Simulation summary

According to r2SCAN meta-GGA, La6CuAl (space group I4/mmm) has a width of hyperbolic range of 0.00 eV and a mean interband ε2 from 800 to 2500 nm of 45.

At the r2SCAN meta-GGA level, Ag6CrSiO8 (space group I41/amd) shows a wavelength (dip in reflectance) of 520 nm and a reflectance (dip in reflectance) of 21 %.